Simulation summary

[r2SCAN+U] Ti₂P₃NO₁₃ in Cc: E_form = -2.46 eV/atom
[DFT-r2SCAN] WMoRe₄C₄ in P6̄m2: E_form = -0.10 eV/atom
[DFT-r2SCAN] Ba2HfIrO6 in P63/mmc: E_form = -2.75 eV/atom
[DFT-r2SCAN] WNi₃Cu₂ in P2₁/m: E_form = -0.03 eV/atom
[r2SCAN+rVV10] La3NbS5 in P4/mmm: E_form = -1.92 eV/atom
[r2SCAN+rVV10] CuRu₂OI₆ in C2/m: E_form = -0.28 eV/atom
[r2SCAN+rVV10] TaO₂(NO₃) in P1̄: E_form = -1.65 eV/atom
[DFT-r2SCAN] BaCaSn2Sb4 in I4/mmm: E_form = -0.41 eV/atom
[DFT-r2SCAN] Sc₂Mn₅ in P1: E_form = -0.11 eV/atom
[DFT-r2SCAN] Cu3ZrO5 in P-1: E_form = -1.72 eV/atom
[DFT-r2SCAN] WO in P3̄m1: E_form = -1.40 eV/atom
[DFT-HSE06] Mn3MoO6 in R3: E_form = -1.94 eV/atom
[DFT-r2SCAN] NaNb₆Se₈ in P3̄: E_form = -1.04 eV/atom
[r2SCAN+rVV10] PbAuInO₅ in P42₁2: E_form = -1.01 eV/atom
[DFT-r2SCAN] TiGe₂N₄ in Imma: E_form = -0.52 eV/atom
[r2SCAN+rVV10] InAlNbSe₅ in P1̄: E_form = -0.70 eV/atom